Computed values

* Tl3Tm2ScS6 (space group #12): r²SCAN formation energy -1.7 eV/atom
* Ca2AgZn4Si3 (space group #115): r²SCAN formation energy -0.3 eV/atom
* V6AuAl (space group #200): r²SCAN formation energy -0.2 eV/atom
* La2VAgN (space group #123): r²SCAN formation energy -0.7 eV/atom
* Sc2Zr2SbAs (space group #107): r²SCAN formation energy -0.9 eV/atom
* IrGe2 (space group Fm-3m): r²SCAN formation energy -0.2 eV/atom
* Na5IrO6 (space group #12): r²SCAN formation energy -1.4 eV/atom
* Cr2Fe3Ge2 (space group #160): r²SCAN formation energy 0.0 eV/atom
* C17H14O3S2 (space group P-1): r²SCAN+rVV10 formation energy -0.1 eV/atom
* NbWMo14 (space group P4/mmm): r²SCAN formation energy 0.0 eV/atom
* Sr2Cu3AuAl4 (space group P-4m2): r²SCAN formation energy -0.3 eV/atom
* Zr4CuSi (space group #124): r²SCAN formation energy -0.4 eV/atom
* La4PdGa12 (space group #229): r²SCAN formation energy -0.6 eV/atom
* HfIrPtZn (space group #119): r²SCAN formation energy -0.9 eV/atom
* CaYRu4 (space group #216): r²SCAN formation energy -0.1 eV/atom
* Ag4TeF10 (space group #87): r²SCAN formation energy -1.5 eV/atom